Computed values

We ran HSE on GaIn<sub>2</sub>AlAsP<sub>3</sub> (Cm) (remark: doubtful: it includes the strain energy of another functional's geometry) and found that its energy of mixing from AlIn2GaAs4 and AlIn2GaP4 in the P-42m structure is 4.898 meV/atom.

When GaIn<sub>2</sub>AlAs<sub>3</sub>P (Cm) is calculated with HSE (remark: doubtful: it includes the strain energy of another functional's geometry), the energy of mixing from AlIn2GaAs4 and AlIn2GaP4 in the P-42m structure is 4.666 meV/atom.